Simulation summary

At the r2SCAN level, interstitial H near the interface of GeO2 on Ge(110) (1.8 Å into the amorphous GeO2 from interface 2, bonded to 1 O at charge +1, bonded to 1 O at charge -1) (remark: one site in one model; shallow levels aren't counted; its depth differs with its charge) shows a stable charge state throughout the Ge band gap of 1 e.